formula & system & functional & remark & result \\
\hline
monoclinic hafnium(IV) oxide & substitutional vanadium impurity at the Hf site, net charge +1 e & DFT-r2SCAN & - & Bader charge of O (mean over 2 atoms 1.8 Å from the defect's centre) -1.09 e; Bader charge of O (mean over 2 atoms 2.0 Å from the defect's centre, the lower in value of 2 sorts there) -1.25 e; Bader charge of O (one atom 2.0 Å from the defect's centre, the higher in value of 2 sorts there) -1.18 e; Bader charge of O (mean over 2 atoms 2.4 Å from the defect's centre) -1.30 e; Bader charge of Hf (one atom 3.2 Å from the defect's centre) 2.65 e; Bader charge of Hf (mean over 2 atoms 3.4 Å from the defect's centre) 2.66 e \\
pseudomorphic Ag on bare TiN(100) & - & r2SCAN+rVV10 & this method missed its lab check on wetting & energy per atom to add monolayer 1 from the unstrained bulk metal (negative if it wets) 0.65 eV; energy per atom to add monolayer 2 from the unstrained bulk metal -0.03 eV; energy per atom to add monolayer 3 from the unstrained bulk metal -0.08 eV; change in surface energy from the first monolayer, against the bulk metal 1.17 J/m²; binding energy per atom of the first monolayer against free atoms (positive if bound) 2.52 eV \\
wurtzite zinc monoxide & substitutional Cu impurity at the Zn site next to a substitutional F impurity at the O site, charge +1, spin 1/2, about Cs symmetry, nucleus: Cu with 3 O at 1.87 to 1.90 Å, part of the defect and with the most spin & DD-PBE0 on HSE06 geometries & - & net spin on the atom (in its Voronoi cell) 0.745 electrons \\
MoO(acac) adsorbed on Mo(321) & acac: acetylacetonate & rev-vdW-DF2 & this method missed its lab check & formation energy (against Mo(s), CH4(g), H2O(g) and H2(g)) 0.25 eV \\
Ca-substituted InGaZnO4 (R3m, 25% of the Zn sublattice, 3.1×10²¹ cm⁻³) & non-SOC calculation, crystal with distinct Ga and Zn layers, ordered array of charge-neutral dopants, undoped lattice constants from r2SCAN & HSE06 on r2SCAN geometries & this method missed its lab check & computed change in the band gap on doping (between the host-like band edges) 0.380 eV \\
bare (100) face of TiN & Si atom (bonded to 2 H and 2 Cl, and to N of the surface) of intact adsorbed SiH2Cl2, at a coverage of 0.86/nm² & r2SCAN ΔSCF on r2SCAN+rVV10 geometries & its lab check passed, but had no case like this; at best metastable, as a reacted form is lower & core-level Si 2p3/2 binding energy (from the Fermi level, calibrated to one measured line) 101.93 eV \\
free pair of neutral hydrogen and bismuth atoms & lowest-energy electronic solution found, head-on encounter, energy as ECM & scalar-relativistic PBE0 & not checked against measurements & distance of closest approach (at 300 eV) 0.3904 Å; distance of closest approach (at 1000 eV) 0.2321 Å; distance of closest approach (at 3000 eV) 0.1349 Å \\
non-crystalline SiO2 with 4.1 surface OH per nm² & reaction O-H* + SiMe2(NMe2)2 → O-SiMe(NMe2)2* + CH4 (first ligand exchange), 1.45 nm² simulation cell & HSE06-D3(BJ)//r2SCAN+rVV10 & not checked against measurements; one patch of a glass that a learned potential made & adsorption energy before reaction (negative if bound) -1.24 eV; reaction energy (from the separated reactants to the separated products) -2.18 eV \\